chalcopyrite CuGaTe2, gap: HSE06, wavelength: 600, pitch: 270, height: 300 by Meep, on r2SCAN with the gap of HSE06 -> efficiency η of a metalens zone (λ = 600 nm) 15.3 %